Ti5In2Bi (I4/mmm), (100) surface, 4.2 Å film by vdW-DF3-opt2 → mean density of states in a window of roughly ±0.2 eV centred on E_F 1.286 states/eV per atom
Ni2SnAs (Pmmn), (001) surface, 19.5 Å film by r2SCAN+rVV10 → mean density of states in a window of roughly ±0.2 eV centred on E_F 0.558 states/eV per atom
Ba4Sr3Ca2 (010) (No. 12), film thickness 13.3 Å by r²SCAN → mean density of states in a window of roughly ±0.2 eV centred on E_F 1.472 states/eV per atom
HfB (001) (No. 63), film thickness 6.4 Å by HSE06 → mean density of states in a window of roughly ±0.2 eV centred on E_F 0.366 states/eV per atom